First-principles data

At the harmonic transition-state theory on optB88-vdW//rev-vdW-DF2 level, the reaction AlH3(N(CH3)3)* → AlH3* + N(CH3)3* on Al/Ir-terminated IrAl(110) precovered with 2.9 CH2CHCH2 per nm² (slab cell with a surface area of 1.02 nm²) (remark: the same calculation in rev-vdW-DF2 missed its lab check on clean surfaces' barriers; a bond is so stretched that an adsorbate may be little more than its pieces; the barrier may be far too high, as the path may not begin at the reactant's lowest pose; only an estimate, as no saddle converged; may be too fast, as any rise to the separated fragments isn't counted) shows a base-10 logarithm of the forward reaction rate constant in s⁻¹ at 200 °C of 6.4, a base-10 logarithm of the forward reaction rate constant in s⁻¹ at 300 °C of 7.6 and a base-10 logarithm of the forward reaction rate constant in s⁻¹ at 400 °C of 8.5.
At the HSE06//r2SCAN+rVV10 level, AlN(0001) with 75% of the surface Al atoms terminated by OH and 25% by H2O (1.00 nm² slab cell) (remark: the polar slab has an unscreened field) shows a valence band edge of the top half of the slab, referenced to the vacuum level of -7.54 eV and an E_LUMO − E_vac for the upper half of the slab of -1.61 eV.